* InGaZnO4 (amorphous, low density, 5.53 g/cm³), O atom (bonded to 2 In and 1 Zn; 3.93 Å from the defect) at an O vacancy holding one H (charge +1; as H on metal; the missing O was bonded to 1 In, 1 Ga and 1 Zn; nearest metals Zn at 1.9 Å, In at 2.1 Å, Ga at 2.7 Å, Zn at 3.4 Å and Zn at 3.4 Å): HSE06 on r²SCAN geometries (remark: such values missed their lab check; a learned potential made the glass; includes a lasting rearrangement of the glass; the sign means little, as η is near 1) ¹⁷O quadrupole coupling C_Q (eQV_zz/h) -4.19 MHz